Formula, System, Functional, Remark, Result
"m-ZrO2 (111) slab in vacuum (P21/c, 10 cation layers)", adsorbate-free, r2SCAN on r2SCAN+rVV10 geometries, not checked against measurements, surface energy (mean of both faces) 1.3 J m⁻²; energy difference E − E_m (m: bulk monoclinic P21/c phase) 206.3 meV per cation; unsigned vacuum potential jump ΔV_vac between opposite faces 0.00 eV
a free-standing (001) film of 6 cation layers cut from monoclinic (P21/c) HfO2, with 2 HF taken up on each face per 26 Å² cell, LDA on r2SCAN+rVV10 geometries, not checked against measurements, "surface energy (mean of both faces, relative to the crystal and free HF at 0 K) -0.9 J m⁻²; E − E_ref (ref.: bulk monoclinic P21/c with isolated HF at 0 K) -250.1 meV per cation; E_ads per HF on the clean slab (negative if exothermic) -2.386 eV"
isolated slab with 8 metal-atom layers built from bulk P42/nmc Hf0.5Zr0.5O2 in the (112) orientation, "indexing cell: 3.6 × 3.6 × 5.2 Å, cation order: alternating Hf/Zr planes, biaxial strain: +3%, adsorbates: none", PBEsol on r2SCAN+rVV10 geometries, not checked against measurements; it may have no barrier to the lower form; only metastable, "surface energy (mean of both faces, relative to the equally strained crystal) 1.5 J m⁻²; relative energy (unstrained monoclinic P21/c bulk taken as zero) 618.5 meV per cation; unsigned vacuum potential jump ΔV_vac between opposite faces 0.00 eV"